{"compound": "amorphous SiO2 with 4.1 OH per nm²", "system": "reaction CH3O3S* + H2 → MeSO3H + H* at a full inhibitor layer of methanesulfonic acid (bound by MeSO3H + OH* → CH3SO3* + H2O; 3.4 per nm²), 1.45 nm² cell, gas at 10 Pa", "method": "transition-state theory on HSE06-D3(BJ)//r2SCAN+rVV10", "remark": "r2SCAN+rVV10 missed its lab check on layers' densities and losses; one patch of a glass that a learned potential made; the loss may only thin the layer; the slab has a lower form", "log10 of the site-normalized net reaction rate in s⁻¹ at 150 °C, with competing channels neglected": -18.3, "log10 of the site-normalized net reaction rate in s⁻¹ at 250 °C, with competing channels neglected": -14.4, "log10 of the site-normalized net reaction rate in s⁻¹ at 350 °C, with competing channels neglected": -11.7, "log10 of the site-normalized net reaction rate in s⁻¹ at 450 °C, with competing channels neglected": -9.8}